Computed values

Compound	Symmetry	System	Theory	Result
B5N3PAs	Imm2	-	GGA-PBEsol	lowest optical phonon at the zone centre (negative if imaginary) 157.7 cm⁻¹; mean lattice thermal conductivity at 300 K 87.90 W/(m K); mean lattice thermal conductivity at 300 K with a single isotope of each element 92.46 W/(m K)
Mo3WO12	P1	-3% biaxial strain in the (001) plane	r²SCAN	lowest optical phonon at the zone centre (negative if imaginary) 79.35 cm⁻¹; mean electronic relative permittivity 5.687; long-wavelength refractive index (mean over directions) 2.385
InIr2Y2	Immm	(100) in-plane biaxial strain of +3%	GGA-PBEsol	lowest optical phonon at the zone centre (negative if imaginary) 79.07 cm⁻¹
PbCdP2	I-42d	-	GGA-PBEsol	lowest optical phonon at the zone centre (negative if imaginary) 47.56 cm⁻¹; mean lattice thermal conductivity at 300 K 14.99 W/(m K); lattice thermal conductivity across the c axis at 300 K 14.60 W/(m K); lattice thermal conductivity along the c axis at 300 K 15.77 W/(m K); mean lattice thermal conductivity at 300 K with a single isotope of each element 15.35 W/(m K)
MoCr2Nb2Ta	Cmmm	-	GGA-PBEsol	lowest optical phonon at the zone centre (negative if imaginary) 68.54 cm⁻¹
AgRh2Y3	P4/mmm	(001) in-plane biaxial strain of -0.75%	HSE	lowest optical phonon at the zone centre (negative if imaginary) 60.99 cm⁻¹
AlCuPtIr	Pmmm	-	HSE	lowest optical phonon at the zone centre (negative if imaginary) 85.39 cm⁻¹
W2GaC	R3m	-1.2% biaxial strain in the (0001) plane	r²SCAN	lowest optical phonon at the zone centre (negative if imaginary) 81.69 cm⁻¹